Calculated properties

According to r²SCAN+rVV10, orthorhombic AlBS3 (Cmc2_1) has a highest phonon frequency of 787 cm-1, a highest longitudinal phonon frequency at gamma of 787 cm-1, a mean phonon frequency of 350 cm-1, a Debye temperature of the mean phonon frequency of 671 K, a widest phonon gap of 64 cm-1 and a zero point energy of 65.1 meV/atom.
At the r2SCAN meta-GGA level, MnRh (Pm-3m) shows a highest phonon frequency of 259 cm-1, a mean phonon frequency of 174 cm-1, a Debye temperature of the mean phonon frequency of 333 K, a widest phonon gap of 18 cm-1, a zero point energy of 32.3 meV/atom and an isochoric specific heat at 298 K of 0.296 J/(g K).
At the r2SCAN meta-GGA level, monoclinic CuMnGaSe3 (Cm) (remark: may be too low, without LO-TO splitting) shows a highest phonon frequency of 272 cm-1.
At the r²SCAN+rVV10 level, triclinic ZnInGaSe3S (P1) shows a highest phonon frequency of 352 cm-1, a highest longitudinal phonon frequency at gamma of 352 cm-1, a mean phonon frequency of 167 cm-1, a Debye temperature of the mean phonon frequency of 320 K, a widest phonon gap of 42 cm-1 and a zero point energy of 31.0 meV/atom.
According to r2SCAN meta-GGA, trigonal SrAl2C2 (P-3m1) has a highest phonon frequency of 704 cm-1, a highest longitudinal phonon frequency at gamma of 704 cm-1, a mean phonon frequency of 379 cm-1, a Debye temperature of the mean phonon frequency of 728 K, a widest phonon gap of 0 cm-1 and a zero point energy of 70.6 meV/atom.
At the r²SCAN+U+rVV10 level, monoclinic MoOF3 (Cm) shows a highest phonon frequency of 962 cm-1, a highest longitudinal phonon frequency at gamma of 962 cm-1, a mean phonon frequency of 339 cm-1, a Debye temperature of the mean phonon frequency of 650 K, a widest phonon gap of 93 cm-1 and a zero point energy of 63.0 meV/atom.
According to r2SCAN meta-GGA, tetragonal Zn4BeS5 (I-4m2) has a highest phonon frequency of 581 cm-1, a highest longitudinal phonon frequency at gamma of 581 cm-1, a mean phonon frequency of 246 cm-1, a Debye temperature of the mean phonon frequency of 471 K, a widest phonon gap of 15 cm-1 and a zero point energy of 45.7 meV/atom.
According to r²SCAN+rVV10, monoclinic C2H5LiS (P2_1/c) has a highest phonon frequency of 3109 cm-1, a mean phonon frequency of 1078 cm-1, a Debye temperature of the mean phonon frequency of 2069 K, a widest phonon gap of 1502 cm-1, a zero point energy of 200.6 meV/atom and an isochoric specific heat at 298 K of 1.50 J/(g K).
According to r2SCAN meta-GGA, monoclinic Mg2MnN2 (C2/m) has a highest phonon frequency of 702 cm-1, a mean phonon frequency of 369 cm-1, a Debye temperature of the mean phonon frequency of 707 K, a widest phonon gap of 12 cm-1, a zero point energy of 68.6 meV/atom and an isochoric specific heat at 298 K of 0.719 J/(g K).
According to r2SCAN meta-GGA, tetragonal YAgOTe (P4/nmm) has a highest phonon frequency of 545 cm-1, a highest longitudinal phonon frequency at gamma of 532 cm-1, a mean phonon frequency of 185 cm-1, a Debye temperature of the mean phonon frequency of 355 K, a widest phonon gap of 56 cm-1 and a zero point energy of 34.4 meV/atom.
According to r2SCAN meta-GGA, rhombohedral Nd(HCO2)3 (R3m) has a highest phonon frequency of 3042 cm-1, a mean phonon frequency of 828 cm-1, a Debye temperature of the mean phonon frequency of 1589 K, a widest phonon gap of 1341 cm-1, a zero point energy of 154.1 meV/atom and an isochoric specific heat at 298 K of 0.628 J/(g K).
At the r2SCAN meta-GGA level, rhombohedral MoTeO6 (R-3) shows a highest phonon frequency of 942 cm-1, a mean phonon frequency of 402 cm-1, a Debye temperature of the mean phonon frequency of 771 K, a widest phonon gap of 142 cm-1, a zero point energy of 74.8 meV/atom and an isochoric specific heat at 298 K of 0.454 J/(g K).